Computed values

CsRbO₆Br₂ in R3m | LAK (remark: doubtful: it includes the strain energy of another functional's geometry) | alloy formation enthalpy from the R3m parent compounds RbO₃Br and CsO₃Br 5.637 meV/atom